Calculated properties

| crystal | case | method | remark | result |
|---|---|---|---|---|
| Sb_2/(2×1)-O/Mo(110) (θ_O = 0.5 ML, O at 3-fold hollow sites) | minimum-energy geometry found, adsorbate–surface reaction allowed | GGA-PBEsol | the same calculation in r2SCAN+rVV10 missed its lab check; it reacts with the surface, and a lower structure may well be missing | binding energy per atom relative to isolated adatoms (positive = bound) 0.29 eV; energy released per atom on forming the adsorbed cluster from free gas-phase atoms (positive if exothermic) 3.89 eV |
| a 3-atom Ti cluster on Si(111), with one H on each top Si atom | lowest form found, including any reaction with the surface | rev-vdW-DF2 | the same calculation in r2SCAN+rVV10 missed its lab check; it reacts with the surface, and a lower structure may well be missing | binding energy per atom relative to isolated adatoms (positive = bound) 1.10 eV |
| W_3/β-Si₃N₄(0001) (bare surface) | most stable structure located, not reacted with the substrate | GGA-PBEsol | the same calculation in r2SCAN+rVV10 missed its lab check; the intact adatom is only metastable; the surface is metastable, as it has a lower form | binding energy per atom relative to isolated adatoms (positive = bound) 0.19 eV |
| adsorbed copper cluster of 3 atoms on clean distorted cubic TaN(100) | most stable structure located, not reacted with the substrate | r2SCAN+rVV10 | this method missed its lab check; the slab's magnetism may be an artefact; a soft, vacancy-free slab, unlike the real crystal | binding energy per atom relative to isolated adatoms (positive = bound) 0.57 eV |
| a 2-atom In cluster on α-cristobalite SiO2(101) with 2.4 OSiMe3 and 2.4 OH per nm² | lowest form found, unreacted with the surface | HSE06+D3(BJ)//r2SCAN+rVV10 | the same calculation in r2SCAN+rVV10 missed its lab check; an atom lies within the surface; may include a change of the surface itself; includes the cost of raising sunken adatoms to the surface; the flat form isn't level | binding energy per atom relative to isolated adatoms (positive = bound) 0.29 eV; E_(N−1) + E1 − EN (adsorbed clusters and isolated adatom) 0.59 eV |
| Zn cluster of 5 atoms on the hydroxylated α-Al₂O₃(0001) surface, with 15.3 bridging OH per nm² | most stable structure located, not reacted with the substrate | GGA-PBEsol | the same calculation in r2SCAN+rVV10 missed its lab check | binding energy per atom relative to isolated adatoms (positive = bound) 0.39 eV; E_(N−1) + E1 − EN (adsorbed clusters and isolated adatom) 0.38 eV; E_form per atom (vs. bulk metal) 1.05 eV; energy released per atom on forming the adsorbed cluster from free gas-phase atoms (positive if exothermic) 0.53 eV; energy cost of dividing into two surface-bound clusters with 3 and 2 atoms 1.25 eV |